DFT results

At the optB88-vdW on rev-vdW-DF2 geometries level, an ordered monolayer of the aminosilane C22H49NSi (O-H* + R-SiMe2(NMe2) → O-SiMe2R* + HNMe2, R = octadecyl) on 4H-SiC(0001), with one OH on each top Si atom (2.44 molecules/nm², 1 per cell) (remark: not checked against measurements; on the hexagonally stacked one of this polytype's two terraces) shows a grafting energy per molecule from the vapour onto the ungrafted surface (favourable when negative) of -2.11 eV.
At the B2GP-PLYP-D3(BJ)//ωB97X-D3(BJ) level, the gas-phase dissociative ionization e⁻ + Zr(vinyl)(OMe)3 → Zr(vinyl)(OMe)2 + OCH3⁺ (rearranged) + 2 e⁻ (remark: not checked against measurements) shows a thermodynamic threshold energy at 0 K of 12.21 eV.
According to r2SCAN+rVV10//rev-vdW-DF2, MoOBr adsorbed on the silicon-terminated (112) face of tetragonal MoSi<sub>2</sub> already covered with 12.1 oxygen atoms per square nanometer (in-plane cell area 1.24 nm²) (remark: the same calculation in rev-vdW-DF2 missed its lab check on clean surfaces; the surface itself rearranges; the layer rearranges into a higher form than its reference, and a lower one may exist; the layer has a lower arrangement that the search missed; may include a further rebuilding of the surface) has an adsorbate binding energy (negative = attractive) of -4.30 eV and a change in adsorption energy relative to the clean surface (positive = weaker binding) of 1.53 eV.
According to r2SCAN+rVV10, the reaction O-H* + Hf(MeCp)2Me2 → O-Hf(MeCp)2Me* + CH4 (Hf(MeCp)2Me2 = dimethylbis(methylcyclopentadienyl)hafnium) at a full inhibitor layer of bis(dimethylamino)dimethylsilane (bound by SiMe2(NMe2)2 + H* → SiC4H12N* + C2H7N; 2.1 per nm²) on a-SiO<sub>2</sub> slab with 4.1 surface OH per nm² (A = 1.45 nm² per cell) (remark: one patch of a glass that a learned potential made; the slab has a lower form) has a d(H–C) of the reacting pair at the TS of 1.44 angstrom, a d(Hf–O) of the reacting pair at the TS of 2.62 angstrom, a d(O–H) of the reacting pair at the TS of 1.13 angstrom and a d(Hf–C) of the reacting pair at the TS of 2.48 angstrom.
According to BEEF-vdW on rescaled rev-vdW-DF2 geometries, a substitutional In atom in the top layer of Ir(100) (remark: the same calculation in rev-vdW-DF2 missed its lab check on pure metals; the real surface reconstructs, unlike this one) has a substitution energy of In for Ir (In referenced to gas-phase InH<sub>3</sub> minus 3/2 H<sub>2</sub>, Ir to solid Ir) of -3.49 eV and an energy of the impurity at this site relative to the same kind of site 3.8 Å deep (negative means more stable here) of -2.11 eV.
At the r2SCAN on r2SCAN+rVV10 geometries level, a surface N atom (bonded to 2 Si, and to C of the adsorbate; 0.4 Å below the adsorbate-free surface's top heavy atom) beside intact adsorbed CO on pristine (0001) facet of β-phase Si<sub>3</sub>N<sub>4</sub> (surface coverage 0.67 nm⁻²) (remark: the surface is metastable, as it has a lower form) shows a N Bader charge (ground state) of -1.91 e.
According to PBE0-D3(BJ) on r2SCAN+rVV10 geometries, the reaction Y-O + H2O → Y-OH + H-O of one molecule with one Y-O bond in Y<sub>2</sub>O<sub>3</sub> with an amorphous structure (at one representative 2.49 Å Y–O bond, attacked Y coordinated by 5 O, leaving O by 4 Y at 102°, 114° and 115° to that bond) (remark: a learned potential made the glass) has a calculated E<sub>g</sub>(Γ) before the molecule arrives of 5.94 eV.
At the scalar-relativistic ωB97M-V level, the isolated neutral C–Fe diatomic system (energies in the center-of-mass system, collision at zero impact parameter, lowest state found) (remark: not checked against measurements) shows a r<sub>min</sub> at 1000 eV of 0.3351 angstrom and a r<sub>min</sub> at 3000 eV of 0.2076 angstrom.
At the scalar-relativistic r2SCAN level, the isolated neutral N–Rb diatomic system (energetically lowest electronic state obtained) shows a highest occupied molecular orbital energy at a separation of 0.45 Å of -3.66 eV, a highest occupied molecular orbital energy at a separation of 0.5 Å of -3.32 eV, a highest occupied molecular orbital energy at a separation of 0.6 Å of -4.55 eV, a highest occupied molecular orbital energy at a separation of 0.7 Å of -5.30 eV, a highest occupied molecular orbital energy at a separation of 0.8 Å of -5.06 eV and a highest occupied molecular orbital energy at a separation of 0.9 Å of -5.05 eV.
At the transition-state theory with Eckart tunneling on PW6B95-D3(BJ)//ωB97X-D3(BJ) (ωB97X-V for some structures) level, the gas-phase abstraction Ni(tmeda)Cl2 + SiH3 → Ni(tmeda)Cl + SiH3Cl (tmeda: tetramethylethylenediamine) (remark: not checked against measurements; in ωB97M-V at 300 °C it's limited by collisions, so only an upper bound; overstated, as the saddle lies below the reactants) shows a log10 k at 100 °C (high-pressure limit, k in cm³ molecule⁻¹ s⁻¹) of -9.4, a log10 k at 200 °C (high-pressure limit, k in cm³ molecule⁻¹ s⁻¹) of -9.3, a log10 k at 300 °C (high-pressure limit, k in cm³ molecule⁻¹ s⁻¹) of -9.3 and a log10 k at 400 °C (high-pressure limit, k in cm³ molecule⁻¹ s⁻¹) of -9.2.
According to r2SCAN+rVV10, monoclinic (P21/c) ZrO2 with La on 6.25% of the cation sites, Gd on 6.25% of the cation sites and compensating vacancies on 3.12% of the O sites (stress-free, one quasi-random Zr28La2Gd2O62 cell) (remark: not checked against measurements; the polar phase is strongly distorted) has an energy above the polar orthorhombic phase (Pca2_1) of -0.5 meV per formula unit.
At the r2SCAN+rVV10 level, Al<sub>0.67</sub>Sc<sub>0.33</sub>N in the NaCl (B1) structure with 6.25% hafnium on the metal sites and compensating metal vacancies on 2.08% of them (σ = 0, single SQS configuration, Al<sub>28</sub>Sc<sub>16</sub>Hf<sub>3</sub>N<sub>48</sub>) (remark: this method missed its lab check) shows an energy difference from the wurtzite phase, E − E<sub>wurtzite</sub> of 51.9 meV per formula unit.